DFT results

Crystal; Symmetry; Method; Maximum ρλ over the transport axes [×10⁻¹⁶ Ω m²]
CoSc2Sn6; Cmmm, No. 65; DFT-r2SCAN; 30.9
Ga2HfPd7; I4/mmm, No. 139; DFT-r2SCAN; 45.5